Calculated properties

compound	system	method	remark	result
gas-phase reaction Ir(CO)3 → Ir(CO)2 + CO	-	a collision-limit estimate on CCSD(T)//PBE0-D3(BJ)	not checked against measurements; spin-orbit coupling is treated only roughly	log10 of the upper limit to the high-pressure-limit rate constant (s⁻¹) at 200 °C 2.7; log10 of the upper limit to the high-pressure-limit rate constant (s⁻¹) at 300 °C 5.1; log10 of the upper limit to the high-pressure-limit rate constant (s⁻¹) at 400 °C 6.8
amorphous HfO2 with 6.7 F atoms/nm²	band of the Hf-F stretch of F bonded to two Hf (mixed with the skeletal bend at Hf bonded to four F and three O; 2 modes per cell), 1.2 nm² per periodic cell	r²SCAN+rVV10	such values missed their lab check in r2SCAN+rVV10; one small patch, and a learned potential made the glass; less sure, as it couples to atoms that were held	harmonic wavenumber of the lowest mode in the band 445 cm-1; highest harmonic frequency in the band 466 cm-1
polar orthorhombic (space group No. 29) Hf0.5Zr0.5O2 with La on 6.25% of cation sites, compensating V_O on 1.56% and uncompensated V_O on 1.56% of O sites	fully relaxed Hf15Zr15La2O62 supercell, one special quasi-random structure	r²SCAN+rVV10	-	cell volume divided by the number of cation sites 34.03 Å^3; d_polar, anion average, referenced to fluorite sites 0.278 Å
dissociative ionization of gaseous ReOF2 into ReOF + F⁺ + 2 e⁻ by electron impact	-	CCSD(T)//ωB97X-D3(BJ)	not checked against measurements; some of this molecule's thresholds have a large triples correction	thermodynamic threshold (T = 0 K) 22.73 eV
gaseous Cu2(C14H25N2O)2 in the saturated vapor over solid Cu2(C14H25N2O)2 (C14H25N2O has SMILES COC(=NC1CCCCC1)[N-]C1CCCCC1)	molecular solid crystallizing in P21/c, primitive cell containing 2 formula units	r²SCAN-D4//rev-vdW-DF2	the same calculation in rev-vdW-DF2 missed its lab check on differences between like compounds; melting and decomposition are ignored; this method overstates metal-organics' vapor pressures, on average over tenfold; a very soft mode may overstate the entropy and pressure	mole fraction x at the 1 Torr vapor-pressure temperature 1
α-quartz SiO2	lead at the silicon position	r²SCAN	-	nearest-neighbour Pb–O distance, charge state -2 2.19 Å; off-centre displacement of the Pb atom at charge -2 0.77 Å
gaseous SnMe2(tBu)⁻	singlet, anion of: (tert-butyl)dimethyltin	ωB97X-D3(BJ)	-	ZPE 5.178 eV
amorphous Si3N4 with 4.3 NH2 and 4.3 NH per nm²	tetrakis(dimethylamido)hafnium adsorbed on a full inhibitor layer of pivalic acid (bound by tBuCOOH + NH2* → C5H9O2* + NH3; 3.4 per nm²), 1.16 nm² cell, gas at 10 Pa	transition-state theory on HSE06-D3(BJ)//r²SCAN+rVV10	not checked against measurements; one patch of a glass that a learned potential made; the slab has a lower form; with estimated vibrations	log10 of the equilibrium site occupancy (fraction of sites) by the intact molecule at 250 °C, neglecting reactions -9.6
cyclo[C(CH2CH3)CH2CH2CH2CHCH]* → cyclo[C(CH2CH3)CH2CH2CHCHCH]* + H* on Ru(10-15)	-	rev-vdW-DF2	not checked against measurements	reaction energy at infinite separation of the adsorbed species -0.37 eV
SiF2I* dissociation to SiF2* + I* on the CoSi(100) surface exposing both Co and Si	-	optB88-vdW//rev-vdW-DF2	the same calculation in rev-vdW-DF2 missed its lab check; the top lies below the separated reactants or products	transition-state energy relative to the adsorbed reactant 0.18 eV
amorphous mixed oxide of indium, gallium and zinc in the atomic proportions 2:1:1	Ga atom (bonded to 6 O; 2.32 Å from the defect) at an O vacancy holding two H (charge +2; as one H on metal and a hydroxyl; the missing O was bonded to 4 In; nearest metals In at 2.0 Å, In at 2.3 Å, In at 2.4 Å, In at 2.7 Å and In at 3.6 Å)	r²SCAN	such values missed their lab check; a learned potential made the glass	gallium-71 quadrupolar coupling C_Q -10.2 MHz; electric field gradient asymmetry parameter 0.51
amorphous HfAl2O5	reaction Hf-O + HF → Hf-F + H-O of one molecule with one Hf-O bond, at one 2.07 Å bond picked for a low product, with the attacked Hf bonded to 7 O, and the leaving O to 2 Al and 1 Hf at angles of 103° and 104° to the bond, before the molecule comes	r²SCAN+rVV10	a learned potential made the glass	partial charge of the attacked hafnium from Bader analysis 2.62 e; net Bader charge on the departing O -1.53 e